Q: What does DFT (r2SCAN) give for In3Se (space group R-3m)?
A: The density of states within about 0.2 eV of the Fermi level is 0.348 states/eV per atom, the mean Fermi velocity is 9.128 10⁵ m/s, the Drude plasma energy (mean over directions) is 5.652 eV, the Drude plasma energy (in the basal plane) is 5.659 eV, the Drude plasma energy (along c) is 5.636 eV and the resistivity times mean free path, ρλ (mean over directions) is 15.45 10⁻¹⁶ Ω m².

Task: estimate the DFT-PBEsol result for AlCuPt$_2$ (space group I4/mmm, no. 139).
Answer: density of states within about 0.2 eV of the Fermi level 0.245 states/eV per atom, mean Fermi velocity 9.490 10⁵ m/s, shear modulus (Hill average) 82.23 GPa, Young's modulus (Hill average) 219.6 GPa, energy relative to the P4/mmm structure -3.86 meV/atom and Poisson's ratio (Hill average) 0.335